Computed values

2H-AlN, Mo(Al), lowest formation energy configuration for each q; r²SCAN (remark: not checked against measurements); min eig(P_ij), elastic dipole tensor, q = +1, E_F − E_VBM = 0 (positive for expansion): 6.2 eV; median eigenvalue of P_ij for q = +1 and E_F = E_v (positive = lattice expansion): 6.2 eV; highest principal component of the elastic dipole tensor, P_max (charge state +1, Fermi level at the valence band maximum, positive for expansion of the host): 9.1 eV
rhombohedral perovskite LaAlO3, V(O)-V(O), lowest formation energy configuration for each q; HSE06 (remark: rough, as the host's stress is far from linear; a doubtful electronic state; not checked against measurements); min eig(P_ij), elastic dipole tensor, q = +2, E_F − E_VBM = 0 (positive for expansion): -2.9 eV; median eigenvalue of P_ij for q = +2 and E_F = E_v (positive = lattice expansion): 0.7 eV; highest principal component of the elastic dipole tensor, P_max (charge state +2, Fermi level at the valence band maximum, positive for expansion of the host): 2.3 eV
wurtzite GaN in P63mc, interstitial Cr, in the lowest form on its migration path; HSE06 (remark: the supercell may bias an open shell's anisotropy; not checked against measurements); min eig(P_ij), elastic dipole tensor, q = +3, E_F − E_VBM = 0 (positive for expansion): 5.7 eV; median eigenvalue of P_ij for q = +3 and E_F = E_v (positive = lattice expansion): 19.6 eV; highest principal component of the elastic dipole tensor, P_max (charge state +3, Fermi level at the valence band maximum, positive for expansion of the host): 19.6 eV
MgO in No. 225, H(i), in the lowest-energy configuration along its migration path; PBEsol (remark: a rival form or path lies close; not checked against measurements); min eig(P_ij), elastic dipole tensor, q = +1, E_F − E_VBM = 0 (positive for expansion): 1.3 eV; median eigenvalue of P_ij for q = +1 and E_F = E_v (positive = lattice expansion): 6.7 eV; highest principal component of the elastic dipole tensor, P_max (charge state +1, Fermi level at the valence band maximum, positive for expansion of the host): 6.7 eV
bixbyite In2O3 in No. 206, F(O)-F(i), lowest formation energy configuration for each q; HSEsol (remark: the supercell may bias an open shell's anisotropy; not checked against measurements); min eig(P_ij), elastic dipole tensor, q = +1, E_F − E_VBM = 0 (positive for expansion): 5.7 eV; median eigenvalue of P_ij for q = +1 and E_F = E_v (positive = lattice expansion): 9.7 eV; highest principal component of the elastic dipole tensor, P_max (charge state +1, Fermi level at the valence band maximum, positive for expansion of the host): 13.8 eV
monoclinic HfO2 in P21/c, Ni on Hf's site, in its lowest form at each charge; DD-r2SCAN (remark: the spin is unsure; the supercell may bias an open shell's anisotropy; not checked against measurements); min eig(P_ij), elastic dipole tensor, q = -1, E_F − E_VBM = 0 (positive for expansion): -9.9 eV; median eigenvalue of P_ij for q = -1 and E_F = E_v (positive = lattice expansion): -0.8 eV; highest principal component of the elastic dipole tensor, P_max (charge state -1, Fermi level at the valence band maximum, positive for expansion of the host): 0.9 eV
rutile GeO2 in No. 136, Mn(i), in the lowest-energy configuration along its migration path; PBEsol (remark: the supercell may bias an open shell's anisotropy; not checked against measurements); min eig(P_ij), elastic dipole tensor, q = +3, E_F − E_VBM = 0 (positive for expansion): 14.1 eV; median eigenvalue of P_ij for q = +3 and E_F = E_v (positive = lattice expansion): 24.3 eV; highest principal component of the elastic dipole tensor, P_max (charge state +3, Fermi level at the valence band maximum, positive for expansion of the host): 34.1 eV
4H-SiC in P63mc, F on C's site next to N on C's site, in its lowest form at each charge; r²SCAN (remark: the pair may not be bound; not checked against measurements); min eig(P_ij), elastic dipole tensor, q = +2, E_F − E_VBM = 0 (positive for expansion): -6.5 eV; median eigenvalue of P_ij for q = +2 and E_F = E_v (positive = lattice expansion): -0.2 eV; highest principal component of the elastic dipole tensor, P_max (charge state +2, Fermi level at the valence band maximum, positive for expansion of the host): 15.7 eV
zinc blende GaAs in No. 216, W(i), lowest formation energy configuration for each q; DD-r2SCAN; min eig(P_ij), elastic dipole tensor, q = +2, E_F − E_VBM = 0 (positive for expansion): 5.1 eV; median eigenvalue of P_ij for q = +2 and E_F = E_v (positive = lattice expansion): 6.6 eV; highest principal component of the elastic dipole tensor, P_max (charge state +2, Fermi level at the valence band maximum, positive for expansion of the host): 6.6 eV
HfZrO4 in No. 7, Mg(Hf)-H(i), chemically ordered alloy, most stable configuration at every charge state; HSE06 (remark: the pair may not be bound; not checked against measurements); min eig(P_ij), elastic dipole tensor, q = -3, E_F − E_VBM = 0 (positive for expansion): -0.6 eV; median eigenvalue of P_ij for q = -3 and E_F = E_v (positive = lattice expansion): 12.1 eV; highest principal component of the elastic dipole tensor, P_max (charge state -3, Fermi level at the valence band maximum, positive for expansion of the host): 15.1 eV
sapphire (Al2O3), C(O), lowest formation energy configuration for each q; DD-r2SCAN (remark: not checked against measurements); min eig(P_ij), elastic dipole tensor, q = -2, E_F − E_VBM = 0 (positive for expansion): 9.1 eV; median eigenvalue of P_ij for q = -2 and E_F = E_v (positive = lattice expansion): 24.1 eV; highest principal component of the elastic dipole tensor, P_max (charge state -2, Fermi level at the valence band maximum, positive for expansion of the host): 29.9 eV
beta-Ga2O3, C(O)-Ti(Ga), lowest formation energy configuration for each q; r²SCAN (remark: the pair may not be bound; not checked against measurements); min eig(P_ij), elastic dipole tensor, q = +3, E_F − E_VBM = 0 (positive for expansion): 0.0 eV; median eigenvalue of P_ij for q = +3 and E_F = E_v (positive = lattice expansion): 11.5 eV; highest principal component of the elastic dipole tensor, P_max (charge state +3, Fermi level at the valence band maximum, positive for expansion of the host): 19.0 eV
β-Si3N4 in P63/m, interstitial Si, in its lowest form at each charge; HSE06 (remark: the spin is unsure; not checked against measurements); lowest principal elastic dipole moment at charge 0 (positive sign: defect expands the lattice): 0.2 eV; P_2 (q = 0), elastic dipole tensor eigenvalue with P_1 ≤ P_2 ≤ P_3 (positive for expansion): 7.7 eV; P_1 in the 0 charge state (elastic dipole principal values ordered P_1 ≥ P_2 ≥ P_3, positive for dilatation of the crystal): 16.9 eV
diamond cubic Si in Fd-3m, Mg on Si's site, in its lowest form at each charge; DD-r2SCAN; min eig(P_ij), elastic dipole tensor, q = -1, E_F − E_VBM = 0 (positive for expansion): 2.3 eV; median eigenvalue of P_ij for q = -1 and E_F = E_v (positive = lattice expansion): 9.2 eV; highest principal component of the elastic dipole tensor, P_max (charge state -1, Fermi level at the valence band maximum, positive for expansion of the host): 9.2 eV
InGaZnO4 in No. 10, Ga(Zn)-O(i), ordered cations, ground-state configuration in each charge state; r²SCAN (remark: the pair may not be bound; not checked against measurements); min eig(P_ij), elastic dipole tensor, q = +1, E_F − E_VBM = 0 (positive for expansion): 9.9 eV; median eigenvalue of P_ij for q = +1 and E_F = E_v (positive = lattice expansion): 11.5 eV; highest principal component of the elastic dipole tensor, P_max (charge state +1, Fermi level at the valence band maximum, positive for expansion of the host): 18.7 eV
cubic diamond (C), O(i), lowest formation energy configuration for each q; DD-r2SCAN; lowest principal elastic dipole moment at charge 0 (positive sign: defect expands the lattice): 7.2 eV; P_2 (q = 0), elastic dipole tensor eigenvalue with P_1 ≤ P_2 ≤ P_3 (positive for expansion): 10.3 eV; P_1 in the 0 charge state (elastic dipole principal values ordered P_1 ≥ P_2 ≥ P_3, positive for dilatation of the crystal): 68.5 eV
hafnon (HfSiO4), P(Si)-V(O), lowest formation energy configuration for each q; r²SCAN (remark: not checked against measurements); min eig(P_ij), elastic dipole tensor, q = -3, E_F − E_VBM = 0 (positive for expansion): 0.1 eV; median eigenvalue of P_ij for q = -3 and E_F = E_v (positive = lattice expansion): 14.8 eV; highest principal component of the elastic dipole tensor, P_max (charge state -3, Fermi level at the valence band maximum, positive for expansion of the host): 23.9 eV
wurtzite BeO in No. 186, As(i), in the lowest-energy configuration along its migration path; HSE06 (remark: a rival form or path lies close; not checked against measurements); min eig(P_ij), elastic dipole tensor, q = -1, E_F − E_VBM = 0 (positive for expansion): 29.6 eV; median eigenvalue of P_ij for q = -1 and E_F = E_v (positive = lattice expansion): 44.5 eV; highest principal component of the elastic dipole tensor, P_max (charge state -1, Fermi level at the valence band maximum, positive for expansion of the host): 46.4 eV
monoclinic ZrO2 in No. 14, Mg(Zr)-H(i), lowest formation energy configuration for each q; HSE06 (remark: the pair may not be bound; not checked against measurements); min eig(P_ij), elastic dipole tensor, q = -3, E_F − E_VBM = 0 (positive for expansion): -2.9 eV; median eigenvalue of P_ij for q = -3 and E_F = E_v (positive = lattice expansion): 1.8 eV; highest principal component of the elastic dipole tensor, P_max (charge state -3, Fermi level at the valence band maximum, positive for expansion of the host): 15.3 eV
fcc Ir in Fm-3m, In on Ir's site next to a vacancy of Ir, in the lowest form on its migration path; RPBE (remark: the same calculation in PBEsol missed its lab check); lowest eigenvalue of the elastic dipole tensor (positive for lattice expansion): -3.4 eV; intermediate eigenvalue of the elastic dipole tensor (positive for lattice expansion): 0.6 eV; P_1 (elastic dipole principal values ordered P_1 ≥ P_2 ≥ P_3, positive for dilatation of the crystal): 2.4 eV
wurtzite ZnO, Zr(Zn), lowest formation energy configuration for each q; DD-r2SCAN (remark: not checked against measurements); min eig(P_ij), elastic dipole tensor, q = +2, E_F − E_VBM = 0 (positive for expansion): 7.9 eV; median eigenvalue of P_ij for q = +2 and E_F = E_v (positive = lattice expansion): 14.2 eV; highest principal component of the elastic dipole tensor, P_max (charge state +2, Fermi level at the valence band maximum, positive for expansion of the host): 14.2 eV
α-quartz SiO2, Pd(i), in the lowest-energy configuration along its migration path; HSE06 (remark: a rival form or path lies close; the supercell may bias an open shell's anisotropy; not checked against measurements); min eig(P_ij), elastic dipole tensor, q = +1, E_F − E_VBM = 0 (positive for expansion): 1.0 eV; median eigenvalue of P_ij for q = +1 and E_F = E_v (positive = lattice expansion): 1.8 eV; highest principal component of the elastic dipole tensor, P_max (charge state +1, Fermi level at the valence band maximum, positive for expansion of the host): 5.5 eV
L12 Al3Sc in Pm-3m, Pd on Sc's site; RPBE (remark: not checked against measurements); lowest eigenvalue of the elastic dipole tensor (positive for lattice expansion): -1.4 eV; intermediate eigenvalue of the elastic dipole tensor (positive for lattice expansion): -1.4 eV; P_1 (elastic dipole principal values ordered P_1 ≥ P_2 ≥ P_3, positive for dilatation of the crystal): 1.7 eV
zinc blende GaP in No. 216, O(P)-Si(Ga), lowest formation energy configuration for each q; HSE06 (remark: the pair may not be bound; not checked against measurements); min eig(P_ij), elastic dipole tensor, q = +2, E_F − E_VBM = 0 (positive for expansion): -8.0 eV; median eigenvalue of P_ij for q = +2 and E_F = E_v (positive = lattice expansion): 1.7 eV; highest principal component of the elastic dipole tensor, P_max (charge state +2, Fermi level at the valence band maximum, positive for expansion of the host): 2.3 eV